Computed values

An O atom (bonded to Ru; one of 3 alike) of intact adsorbed RuO4 on (001)-oriented monoclinic HfO2 after surface hydroxylation (7.6 × 10¹⁴ OH/cm² in bridging sites) (adsorbate coverage of 0.95 per nm²) was studied in r²SCAN+rVV10, where its bond length O-Ru equals 1.68 Å and its height above the adsorbate-free surface's top heavy atom equals 3.7 Å.